Formula; Symmetry; System; observed; Method; Remark; Result
Au2InBi; P4/mmm; [100] axis strained by -2.25%, remaining dimensions unchanged; -; DFT (r2SCAN); -; "avg. NN distance r_NN 2.871 Å; min. Au–1NN distance 2.871 Å; longest Au bond length in the first coordination shell 2.901 Å"
La2VAlO6; P4/mmm; -; -; MACE-MPA-0 (machine-learned potential); -; "C44 90.58 GPa; Poisson's ratio (Hill) 0.298; aggregate compressional wave velocity V_P 6.835 km s⁻¹; transverse sound velocity v_t of the polycrystalline aggregate 3.667 km s⁻¹; Debye characteristic temperature from elastic data 536.7 K"
V3S3Se2Te; P3m1; -; -; optPBE-vdW; doubtful: it includes the strain energy of another functional's geometry; ΔE_f -0.8 eV per atom
BeSiAs2; Amm2; -; -; hybrid DFT (HSE06); -; ΔE_f -0.2 eV per atom
MgHf4TiNi6; Imm2; -0.5% biaxial strain parallel to (001); -; CHGNet 0.3.0 (machine-learned potential); -; average volume per atom 15 Å^3/atom
Ge5SnSe4Te2; Pmm2; -; -; DFT (r2SCAN); -; average volume per atom 25 Å^3/atom
BaMgCu; P4/nmm; -; -; r2SCAN+rVV10; -; calculated band gap 0.0 eV
WZ gallium(III) arsenide; -; +1.5% biaxial strain parallel to (11-20); unstrained GaAs (phase not stated): electron mass = 0.067 m_e (zone centre); MS2; -; electron effective mass 0.04 m0